a-In-Zn-O (cation ratio In:Zn = 2:1), O atom (bonded to 2 In and 1 Zn at 1.94 to 2.09 Å), quenched, defect-free, sample ID 5 / r2SCAN with semicore states (remark: such values missed their lab check; a learned potential made the glass; the sign means little, as η is near 1) / ¹⁷O quadrupolar coupling constant C_Q: 4.26 MHz
a-In–Ga–Zn–O with cation ratio In:Ga:Zn = 5:1:6, O atom (bonded to 2 In, 1 Ga and 1 Zn; 3.08 Å from the defect) at an O vacancy holding one H (charge -1; as H on metal; the missing O was bonded to 3 In and 1 Ga; nearest metals In at 2.2 Å, In at 2.6 Å, Ga at 2.7 Å, In at 2.8 Å and In at 3.3 Å) / r2SCAN (remark: such values missed their lab check; a learned potential made the glass; it may ionize in a larger cell; metals trap two of the electrons, and in HSE06 such forms are almost never as stable as charge +1) / ¹⁷O quadrupolar coupling constant C_Q: 1.81 MHz / electric field gradient asymmetry parameter: 0.81
amorphous Ga-Zn oxide (Ga:Zn = 1:2), O atom (bonded to 1 Ga and 2 Zn at 1.81 to 1.98 Å) (the lower in coupling of 2 such), defect-free, quenched sample 4 / LAK on r2SCAN geometries (remark: such values missed their lab check; a learned potential made the glass) / ¹⁷O quadrupolar coupling constant C_Q: 4.34 MHz
amorphous Ga-Zn oxide (Ga:Zn = 1:5), O atom (bonded to 2 Ga and 1 Zn; 3.19 Å from the defect) at an O vacancy (charge +2; the missing O was bonded to 2 Ga and 1 Zn; nearest metals Ga at 2.1 Å, Zn at 2.6 Å, Zn at 3.0 Å, Ga at 3.3 Å and Zn at 3.4 Å) / HSE06 on r2SCAN geometries (remark: such values missed their lab check; a learned potential made the glass) / ¹⁷O quadrupolar coupling constant C_Q: -4.89 MHz
amorphous Ga2O3, O atom (bonded to 3 Ga at 1.88 to 1.91 Å), defect-free, quenched sample 5 / r2SCAN with semicore states (remark: such values missed their lab check; a learned potential made the glass) / ¹⁷O quadrupolar coupling constant C_Q: 4.63 MHz
a-In–Ga–Zn–O with cation ratio In:Ga:Zn = 10:1:1, O atom (bonded to 3 In and 1 Ga; 2.95 Å from the defect) at an O vacancy with one H 2.5 Å away (charge -1; as H on metal; the missing O was bonded to 3 In and 1 Ga; the metals nearest to the vacant site are Ga at 1.6 Å, In at 2.1 Å, In at 2.2 Å, In at 2.4 Å and In at 3.6 Å) / HSE06 on r2SCAN geometries (remark: such values missed their lab check; a learned potential made the glass; the structure isn't a minimum in HSE06; metals trap two of the electrons, and in HSE06 such forms are almost never as stable as charge +1) / ¹⁷O quadrupolar coupling constant C_Q: -2.13 MHz
amorphous Ga-Zn oxide (Ga:Zn = 5:1), O atom (bonded to 2 Ga and 1 Zn at 1.81 to 2.09 Å), defect-free, quenched sample 8 / r2SCAN with semicore states (remark: such values missed their lab check; a learned potential made the glass) / ¹⁷O quadrupolar coupling constant C_Q: 5.24 MHz
a-In-Zn-O (cation ratio In:Zn = 1:1), O atom (bonded to 2 In and 2 Zn; 3.66 Å from the defect) at an O vacancy with one H 2.3 Å away (charge -1; as H on metal; the missing O was bonded to 1 In and 3 Zn; the metals nearest to the vacant site are In at 1.9 Å, Zn at 2.0 Å, Zn at 2.2 Å, Zn at 2.2 Å and In at 3.0 Å) / HSE06 on r2SCAN geometries (remark: such values missed their lab check; a learned potential made the glass; it may ionize in a larger cell; metals trap two of the electrons, and in HSE06 such forms are almost never as stable as charge +1) / ¹⁷O quadrupolar coupling constant C_Q: 2.39 MHz
a-In–Ga–Zn–O with cation ratio In:Ga:Zn = 4:1:1, O atom (bonded to 4 In at 2.06 to 2.25 Å), quenched, defect-free, sample ID 6 / r2SCAN with semicore states (remark: such values missed their lab check; a learned potential made the glass) / ¹⁷O quadrupolar coupling constant C_Q: 2.13 MHz
a-In-Zn-O (cation ratio In:Zn = 1:3), O atom (bonded to 1 In and 3 Zn; 2.59 Å from the defect) at an O vacancy with one H 3.9 Å away (charge -1; as H on metal; the missing O was bonded to 1 In and 3 Zn; the metals nearest to the vacant site are Zn at 1.5 Å, Zn at 1.7 Å, Zn at 1.8 Å, Zn at 2.6 Å and Zn at 2.9 Å) / r2SCAN (remark: such values missed their lab check; a learned potential made the glass; metals trap two of the electrons, and in HSE06 such forms are almost never as stable as charge +1) / ¹⁷O quadrupolar coupling constant C_Q: -2.31 MHz / electric field gradient asymmetry parameter: 0.89
amorphous In-Ga-Zn oxide (In:Ga:Zn = 1:2:1), O atom (bonded to 4 In; 3.53 Å from the defect) at interstitial H (charge -1; as a hydroxyl; nearest metals Zn at 2.3 Å, Ga at 2.6 Å, In at 2.7 Å, In at 2.7 Å and In at 2.8 Å) / r2SCAN (remark: such values missed their lab check; a learned potential made the glass; metals trap two of the electrons, and in HSE06 such forms are almost never as stable as charge +1; includes a lasting rearrangement of the glass) / ¹⁷O quadrupolar coupling constant C_Q: -1.78 MHz / electric field gradient asymmetry parameter: 0.72
a-In-Ga-O (cation ratio In:Ga = 3:1), O atom (bonded to 2 In and 1 Ga; 3.03 Å from the defect) at an O vacancy holding one H (charge +1; as H on metal; the missing O was bonded to 3 In and 1 Ga; nearest metals Ga at 1.8 Å, In at 2.2 Å, In at 2.3 Å, In at 2.8 Å and Ga at 3.4 Å) / HSE06 on r2SCAN geometries (remark: such values missed their lab check; a learned potential made the glass) / ¹⁷O quadrupolar coupling constant C_Q: 4.32 MHz
a-In–Ga–Zn–O with cation ratio In:Ga:Zn = 1:3:2, O atom (bonded to 1 In and 2 Ga; 3.33 Å from the defect) at an O vacancy with one H 2.6 Å away (charge -1; as H on metal; the missing O was bonded to 1 Ga and 3 Zn; the metals nearest to the vacant site are Ga at 1.5 Å, Zn at 1.7 Å, Zn at 1.8 Å, Zn at 3.0 Å and Ga at 3.3 Å) / r2SCAN (remark: such values missed their lab check; a learned potential made the glass; metals trap two of the electrons, and in HSE06 such forms are almost never as stable as charge +1) / ¹⁷O quadrupolar coupling constant C_Q: 4.39 MHz / electric field gradient asymmetry parameter: 0.44
a-In-Zn-O (cation ratio In:Zn = 5:1), O atom (bonded to 3 In; 3.28 Å from the defect) at interstitial H (charge -1; as H on metal; nearest metals In at 1.9 Å, In at 2.0 Å, Zn at 2.7 Å, In at 3.2 Å and In at 3.4 Å) / r2SCAN (remark: such values missed their lab check; a learned potential made the glass; usually not the lowest form at this charge) / ¹⁷O quadrupolar coupling constant C_Q: 5.49 MHz / electric field gradient asymmetry parameter: 0.10
a-In–Ga–Zn–O with cation ratio In:Ga:Zn = 2:1:1, O atom (bonded to 2 In, 1 Ga and 1 Zn; to 3 In without the defect; 3.93 Å from the defect) at an O vacancy (charge 0; the missing O was bonded to 3 In and 1 Zn; nearest metals In at 1.8 Å, Zn at 2.1 Å, In at 2.3 Å, In at 2.3 Å and Ga at 3.3 Å) / LAK on r2SCAN geometries (remark: such values missed their lab check; a learned potential made the glass) / ¹⁷O quadrupolar coupling constant C_Q: 2.45 MHz
a-In-Ga-O (cation ratio In:Ga = 1:2), O atom (bonded to 1 In and 2 Ga; 2.92 Å from the defect) at an O vacancy (charge +2; the missing O was bonded to 2 In and 2 Ga; nearest metals Ga at 2.3 Å, In at 2.4 Å, Ga at 2.4 Å, In at 2.4 Å and Ga at 3.3 Å) / r2SCAN (remark: such values missed their lab check; a learned potential made the glass) / ¹⁷O quadrupolar coupling constant C_Q: 5.36 MHz / electric field gradient asymmetry parameter: 0.44